DFT results

| Formula | Space group | Case | Method | Remark | Result |
|---|---|---|---|---|---|
| MoCrO6 | No. 38 | +3.6% biaxial strain in (001), no Poisson relaxation | GGA-PBEsol | doubtful | CBM effective mass 1.17 mₑ |
| GeTiO4 | P312 | - | GGA-PBEsol | doubtful | hole effective mass (harmonic mean over directions) 2.479 mₑ |
| GeSi4C4Sn | Imm2 | -1% biaxial strain in the (001) plane | MACE-MPA-0 (machine-learned potential) | - | ΔE vs. the undeformed cell 1.833 meV per atom; mean in-plane stress σ∥ (positive = tensile) -2.279 GPa |
| GeSi2 | No. 156 | uniaxially strained by -3% along [0001] | PET-OMat-S (machine-learned potential) | - | ΔE vs. the undeformed cell 9.663 meV per atom; uniaxial stress (tension positive) -4.826 GPa |
| Cd2CrGe2 | No. 44 | - | PET-OMat-S (machine-learned potential) | - | minimum optical phonon frequency ω_min at the Γ point (imaginary modes negative) -29.92 cm⁻¹ |
| Ti3AuC | No. 221 | in the unit cell of Ti3TlC | GGA-PBEsol | - | nearest-neighbor distance averaged over all atoms 2.278 Å; average Au-site bond length (12 nearest neighbors) 2.975 Å |
| Nb2CN | No. 123 | - | GGA-PBE | - | V/N 11.0 Å³/atom |
| GaAl6N7 | No. 160 | under 20 GPa | PBE+D3 | - | CBM effective mass 0.38 mₑ |
| ordered Cd0.5Hg0.5Se | No. 160 | - | DFT-LDA | - | V/N 27.8 Å³/atom |
| LiVNBr | P-6m2 | at 2 GPa | PBE+D3(BJ) | - | volume change -2.819 % |
| 1T-hafnium(IV) selenide | - | ε_biax = -0.5% in the (0001) plane | PBE+D3(BJ) | doubtful: the gap is so narrow that the bands may be inverted | CBM effective mass 0.38 mₑ |
| NaLaSn2O6 | No. 121 | - | SevenNet-l3i5 (machine-learned potential) | without LO-TO splitting | highest Γ-point phonon frequency 719 cm⁻¹ |